Simulation summary

When Pt10PbGe (Pmmm) is calculated with HSE06, the density of states within about 0.4 eV of the Fermi energy is 0.565 states/eV per atom. We ran r2SCAN on tetragonal ZrIrAs (#131) and found that its density of states within about 0.4 eV of the Fermi energy is 0.590 states/eV per atom and its energy relative to the F-43m ordering is 404.2 meV/atom. When rhombohedral Pd3NiSn2Sb6 (#148) (+1.5% biaxial strain in (10-10), no Poisson relaxation) is calculated with PBEsol, the density of states within about 0.4 eV of the Fermi energy is 0.449 states/eV per atom, the strain energy Es is 6.138 meV/atom and the direction-averaged in-plane stress σip (positive for tension) is 2.896 GPa. We ran PBEsol on orthorhombic Ag2CuAsS4 (#39) and found that its density of states within about 0.4 eV of the Fermi energy is 0.507 states/eV per atom and its energy relative to the I-4 ordering is 70.69 meV/atom. We ran HSE06 on triclinic ordered Hf3Te0.75S0.25 (#1) ((001) biaxial strain, ε = +2.4%) and found that its density of states within about 0.4 eV of the Fermi energy is 0.480 states/eV per atom. We ran PBEsol on cubic PbSnO3 (#227) (under 6 GPa pressure) and found that its density of states within about 0.4 eV of the Fermi energy is 0.531 states/eV per atom. When tetragonal SnPb9Si2 (#115) is calculated with PBEsol, the density of states within about 0.4 eV of the Fermi energy is 0.267 states/eV per atom. We ran LDA on monoclinic HfZr2VTe8 (#10) and found that its density of states within about 0.4 eV of the Fermi energy is 0.472 states/eV per atom, its spin polarization ratio near the Fermi energy is 42.85 % and its largest local spin magnetic moment μ_spin is 1.730 μ_B. We ran HSE06 on orthorhombic Ba3Sr3Zn2CdGa3 (#44) (fixed Ba3Sr3Zn2CdSn3 cell) and found that its density of states within about 0.4 eV of the Fermi energy is 0.682 states/eV per atom. When orthorhombic Mg3MoN3 (#63) ((001) biaxial strain, ε = +0.8%) is calculated with PBEsol, the density of states within about 0.4 eV of the Fermi energy is 0.138 states/eV per atom, the strain energy Es is 1.269 meV/atom and the direction-averaged in-plane stress σip (positive for tension) is 2.289 GPa. We ran r2SCAN+D3(BJ) on monoclinic SnMo3SSe7 (#6) and found that its density of states within about 0.4 eV of the Fermi energy is 0.233 states/eV per atom. When triclinic Ag4TeSe2 (#1) (under uniaxial strain of +2% in the [100] direction, other dimensions fixed) is calculated with PBEsol, the density of states within about 0.4 eV of the Fermi energy is 0.173 states/eV per atom, the strain energy Es is 1.592 meV/atom and the uniaxial stress (+ tensile, − compressive) is 1.135 GPa.